First-principles data

Crystal; Space group; Theory; Remark; Result
VRuB; P-62m; r2SCAN; -; "saturation magnetisation μ_0M_s 0.19 T; spin polarisation at the Fermi level 44 %"
PdInGa; Pnma; r2SCAN; metallic, and in good metals electrons carry most of the heat; "K/G 3.60; longitudinal elastic wave velocity (v_l) 3.97 km/s; transverse acoustic velocity 1.79 km/s; average speed of sound 2.02 km/s; Debye temperature 230 K; minimal lattice thermal conductivity (k_min) 0.62 W/(m K)"
KIrBeH6 (potassium iridium beryllium hydride); P312; r2SCAN shifted to the HSE06 gap + SOC; -; "direct-transition absorption onset at α = 1 × 10⁴ cm⁻¹ 4.13 eV; theoretical onset–gap separation (E_onset − E_gap) 0.87 eV; direct-transition absorption onset at α = 10 × 10⁴ cm⁻¹ 4.89 eV; direct optical absorption coefficient α at λ = 589 nm 0.00 per μm; limiting efficiency of a 0.5-micrometre-thick solar cell based on the direct absorption spectrum 0.0 %"
Nd3NiGaS7 (neodymium nickel gallium sulfide); P63; r2SCAN; -; "in-plane (ab) hole effective mass 2.2 mₑ; hole effective mass along [001] 4.4 mₑ"
Bi2ReO6 (bismuth rhenium oxide); Aea2; r2SCAN; -; DOS at E_F 0.29 per eV per atom
V-Cr-Ru compound V5Cr4Ru; P4/mmm; r2SCAN; -; "G-modulus 77.9 GPa; elastic modulus 200 GPa; Poisson ratio 0.28; density 7.31 g cm⁻³; B 153 GPa; A_U 0.78"
Ca2Au3In4Si2 (calcium gold indium silicide); Cmmm; r2SCAN; -; "average net Bader charge per Ca atom 1.45 e; average net Bader charge per Au atom -1.29 e; average net Bader charge per In atom 0.44 e; average net Bader charge per Si atom -0.39 e"
Sc-Ag-Zn compound ScAgZn11; C2/m; r2SCAN; -; DOS at E_F 0.25 per eV per atom
W2Co3Pt4; C2/m; r2SCAN; -; heat of formation -0.1 eV/atom
Tl2ThCl6 (thallium thorium chloride); P21/c; r2SCAN+rVV10; -; "first-neighbor distance r(Th–Cl) 2.68 Å; first-neighbor distance r(Tl–Cl) 3.19 Å"
NdScSb; I4/mmm; r2SCAN+rVV10; -; "first-neighbor distance r(Sc–Sb) 3.05 Å; first-neighbor distance r(Nd–Sb) 3.25 Å"
ordered CoSb0.5As0.5; Pmma; r2SCAN; -; "As 4s electron count per atom (filled states) 1.7; As 4s-band center vs. E_F (occupied states) -11.43 eV; As 4p electron count per atom (filled states) 3.6; As 4p-band center vs. E_F (occupied states) -3.91 eV"